Simulation summary

compound, symmetry, theory, Pugh ratio (K/G), longitudinal elastic wave velocity (v_l) [km/s], shear wave velocity [km/s], average elastic wave velocity v_m [km/s], θ_D [K], lower limit of lattice thermal conductivity [W/(m K)]
tetragonal AgMg2InSe4, I-42m, r2SCAN+rVV10, 3.57, 3.96, 1.79, 2.02, 201, 0.47